First-principles data

At the rev-vdW-DF2 level, H(ads) on Rh(211) precovered with acac (C5H7O2) at 1.7 ligands/nm² (1.78 nm² cell, acac: acetylacetonate) shows a shortest H–Rh bond length between adsorbate and surface of 1.76 angstrom.